At the r2SCAN+U level, tetragonal MnO₈RuSr₄ (#123) shows a bulk modulus B_0 of 137 GPa.
At the DFT (r2SCAN) level, orthorhombic Cu₂SnSr₂ (#71) shows an average partial charge on strontium by Bader partitioning of 1.29 e, an average partial charge on copper by Bader partitioning of -0.67 e and an average partial charge on tin by Bader partitioning of -1.23 e.